Simulation summary

1. ZnO2 (Pa-3), +1% biaxial strain in (110), no Poisson relaxation: DFT (r2SCAN) calculated minimum direct band gap 2.963 eV
2. B8 BaO, -3% biaxial strain in (11-20), no Poisson relaxation: DFT (r2SCAN) calculated minimum direct band gap 2.862 eV; vs expt.: unstrained BaO (NaCl type, Fm-3m): smallest direct gap = 3.98 eV (single crystal, 2 K, direct gap at X point)
3. Cs2H2FCl3 (Fmm2): hybrid DFT (HSE06) calculated minimum direct band gap 6.148 eV
4. Sc3Na2CsSe6 (Cm): DFT (LDA) calculated minimum direct band gap 1.626 eV